Calculated properties

Pd3SeS5 in R3
functional: rev-vdW-DF2
D(E) averaged from about 0.2 eV below to about 0.2 eV above E_F: 0.352 states/eV per atom

triclinic VNbHf₂N₄ in P1̄, ordered, space group P1̄, 80% unlike pairs
functional: HSE06
remark: doubtful: it includes the strain energy of another functional's geometry
energy relative to the ordered Cm structure: -8.145 meV atom⁻¹

triclinic KPH in P1, -3% [100] uniaxial strain
functional: evGW0@r2SCAN
calculated band gap: 3.74 eV

tetragonal GaNi₅Se₂ in I4/mmm
functional: r2SCAN+rVV10
lattice constant a: 3.549 Å
lattice parameter c: 18.30 Å
density ρ: 7.508 g/cc
nearest-neighbor distance averaged over all atoms: 2.353 Å
d_min(Ga–first shell): 2.502 Å
longest Ga bond length in the first coordination shell: 2.509 Å

cubic copper nitride in Pm3̄m, applied [001]–[110] shear of +1.8%
functional: GAM
strain energy per atom: 0.211 meV atom⁻¹
shear stress τ: 0.240 GPa

tetragonal PbGaV₄ in P4/mmm
functional: r2SCAN
calculated band gap: 0.00 eV

RaPtCl6 in R-3m, +0.75% biaxial strain in the (0001) plane
functional: LAK
median of the energy distribution of optical transitions: 7.611 eV

orthorhombic Al₈P₇As in Fmm2, using the Ga₈P₇As cell parameters
functional: r2SCAN
electron band mass: 0.31 m₀